First-principles data

gamma-Ca2SiO4 [Pnma] / r2SCAN+U / clamped-ion dielectric permittivity ε(∞) 2.82 / wavenumber of the softest optical phonon 77 cm-1 / highest phonon frequency at Γ with the non-analytical term correction 1013 cm-1 / 1/ε∞ − 1/ε_0 0.223
Mg2ZrSn [Fm-3m] / r2SCAN, for the best-conducting or the mean polarisation / energy of the lowest-lying plasmon mode for the most conducting or the mean polarization 13.82 eV
Ti3Se2S4 [P3m1] / r2SCAN+D4 / width of the hyperbolic energy window 0.00 eV / chroma C* 18 / CIE 1976 lightness (L*) 69 / CIELAB red–green component -1 / CIELAB b* 18 / solar absorptivity of a planar surface 60 %
ZrCaGeO5 [P-1] / r2SCAN meta-GGA / calculated Kane energy EP of the lowest direct interband transition 0.27 eV
Al5Pt [I4/mcm] / r2SCAN meta-GGA / mass density 5.44 g/cm3 / decomposition energy ΔEd (compound minus competing phases) 36 meV atom⁻¹ / atomization energy per atom 4.39 eV/atom / electronic density of states at the Fermi level N(EF) 0.17 per eV per atom
HgCu2Nd2 [Cmmm] / r2SCAN, with independent particles / k_film(365 nm) 2.45 / film n at 365 nm 2.14
AgMg2GaS4 [I-42m] / r2SCAN+rVV10 / calculated band gap Eg 2.62 eV
HgAg2GeTeSe3 [P1] / r2SCANh / E_f -0.26 eV/atom